Simulation summary

Br-precovered Mo(110) (5.3 Br per nm²) with adsorbed MoO2Br2, 1.12 nm² surface supercell by optB88-vdW//rev-vdW-DF2 (remark: the same calculation in rev-vdW-DF2 missed its lab check on clean surfaces; the layer rearranges into a higher form than its reference, and a lower one may exist; it may split as it lands) => adsorption energy relative to that on the clean surface (positive = destabilized) 1.85 eV
gaseous ZnCl(dmae), name: chloro(2-dimethylaminoethoxo)zinc by ωB97X-D3(BJ) => stockholder (Hirshfeld) charge on Zn 0.51 e, stockholder (Hirshfeld) charge on Cl -0.35 e, Hirshfeld charge on the 2-dimethylaminoethoxo ligand -0.15 e
La2Ni5B4 (No. 12), r²SCAN geometry, b < c < a setting by r2SCAN with spin–orbit coupling + Boltzmann transport with a constant mean free path (remark: not checked against measurements) => orbital MR (B ⊥ I, Bλ = 100 T nm, three-axis average) 1.1 %, orbital MR (B ⊥ I, Bλ = 1000 T nm, three-axis average) 36 %, orbital contribution to the longitudinal magnetoresistance at Bλ = 100 T nm, averaged over x, y and z 0.54 %, orbital contribution to the longitudinal magnetoresistance at Bλ = 1000 T nm, averaged over x, y and z 19 %
ZnInGaO4 (No. 160), B at the Ga position (BGa) by DFT-r2SCAN => number of unpaired spins in charge state +2 0.0, number of unpaired spins in charge state +1 1, number of unpaired spins in charge state 0 0.0
diamond cubic Si (Fd-3m), Pd on Si's site, net spin 0 μB at charge 0 and 1 μB at charge -1 by DFT-r2SCAN (remark: the spin is unsure) => mass-weighted displacement ΔQ between charge states 0 and -1 3.49 amu^½ Å, largest single-atom relaxation between charge states 0 and -1 0.19 Å
HfZrO4 (No. 7), Cu at the Hf position (CuHf), polar orthorhombic phase, Hf and Zr in alternate (001) planes, charge -1, spin 1, about C1 symmetry, nucleus: Cu with 5 O at 1.93 to 2.09 Å, part of the defect and with the most spin by r2SCAN on HSE06 geometries (remark: transition-metal guests' couplings missed their lab check; much of the isotropic part may be the PAW potential's error; the orbital term is left out, and may be large) => isotropic hyperfine coupling constant a_iso for ⁶³Cu -235 MHz
polar orthorhombic (Pca21) HfO2 with Co on 6.25% of the cation sites and compensating vacancies on 3.12% of the O sites, at zero stress, one Hf30Co2O62 SQS realization, spatially uniform switching, roles of polar and spacer layers exchanged by DFT (LDA) (remark: not checked against measurements) => ΔEsw (switching barrier) 69.0 meV per formula unit, E_reversed − E_initial (dopants fixed in place) 43.6 meV per formula unit, ferroelectric polarization Ps along c, half of the total reversal 2P_s 51.0 μC/cm²
antipolar orthorhombic (Pbca) Hf0.5Zr0.5O2 doped with 6.25 cat.% Al, charge-compensated by oxygen vacancies on 1.56% of the O sites, +2% biaxial strain relative to the polar phase's (001) plane, lowest-energy orientation for this phase, one Hf15Zr15Al2O63 SQS cell by DFT-r2SCAN (remark: not checked against measurements) => shortest pseudocubic lattice parameter 4.931 Å, intermediate axis length of the pseudocubic unit cell 5.131 Å, length of the longest pseudocubic cell edge 5.366 Å
gas-phase dissociative ionization e⁻ + AlEt → Al⁺ + C2H5 + 2 e⁻ by r2SCAN-D4//ωB97X-D3(BJ) (remark: not checked against measurements) => reaction threshold energy from thermochemistry at 0 K 8.65 eV
Hf(HBr)(NH)Br* on Hf/N-terminated HfN(100) by rev-vdW-DF2 (remark: the program warned about an electronic state) => d(Hf–N) in the adsorbate 1.99 Å, d(N–H) in the adsorbate 1.02 Å
Ga2O3 in the amorphous state, O atom (bonded to 3 Ga; 3.23 Å from the defect) at interstitial H (charge +1; as a hydroxyl; nearest metals Ga at 2.5 Å, Ga at 2.7 Å, Ga at 2.8 Å, Ga at 2.8 Å and Ga at 2.8 Å) by DFT-r2SCAN (remark: not checked against measurements; a learned potential made the glass; without the cell's charged background, about 0.2 eV higher per unit of positive charge; with the core hole its sign may differ) => initial-state ΔBE(O 1s) vs. the O mean in the defect-free film 0.30 eV, initial-state O 1s core-level binding energy shift relative to the same atom in the defect-free structure 0.28 eV
gas-phase reaction CoCp(CO)2 + NH3 → Co(NH2)(CO)2 + CpH by ωB97M-V => transition-state imaginary wavenumber (magnitude) 432 1/cm, r‡(N···H), breaking 1.683 Å, r‡(Co···C), breaking 3.327 Å, TS C-H bond distance (bond being made) 1.189 Å, TS Co-N bond distance (bond being made) 1.893 Å